The (110) surface of SnSeTe (C2/m) (7.6 Å film) was studied in r2SCAN, where its E_vac − E_F equals 4.94 eV.